compound	space group	functional	result
Pb3SiO5	P2_1, No. 4	r²SCAN	calculated direct band gap 2.70 eV
NaLaCdTeO6	Pc, No. 7	HSEsol	calculated direct band gap 4.46 eV; calculated energy gap including spin-orbit interaction 4.23 eV; density 6.43 g/cc; decomposition energy ΔEd (compound minus competing phases) 14 meV per atom